Na2FeH4 (I4/mmm)
functional: RPA@PBEsol
remark: doubtful: it includes the strain energy of another functional's geometry
ΔHf: -0.08 eV per atom

PtNi3Cu2 (P-3m1)
functional: PET-OMat-S (machine-learned potential)
ΔHf: -0.04 eV per atom

Cu2MoSe4 (I-42m)
functional: DFT (LDA)
ΔHf: -0.30 eV per atom

Al6NiRuTi4 (Imm2)
functional: OFR2
remark: doubtful: it includes the strain energy of another functional's geometry
ΔHf: -0.47 eV per atom

BaCr2O5 (Pmmn)
functional: hybrid DFT (HSE06)
remark: doubtful: it includes the strain energy of another functional's geometry
ΔHf: -2.22 eV per atom

Nb4Si4BiSb3 (I4mm)
functional: DFT (PBEsol)
ΔHf: -0.46 eV per atom

LaPtSbO6 (P312)
functional: hybrid DFT (HSE06)
remark: doubtful: it includes the strain energy of another functional's geometry
ΔHf: -1.88 eV per atom

NiRhRu4 (P3m1)
functional: r2SCAN+rVV10
ΔHf: 0.07 eV per atom

NiPtSi2Zr2 (R3m)
functional: DFT (r2SCAN)
ΔHf: -0.99 eV per atom

BiIrTi6 (Pm-3)
functional: PET-OMat-S (machine-learned potential)
ΔHf: -0.33 eV per atom

NPuTe (P4/nmm)
functional: DFT (LDA)
ΔHf: -1.35 eV per atom

Al4PbPt (P4/mmm)
functional: r2SCAN+SOC
ΔHf: -0.34 eV per atom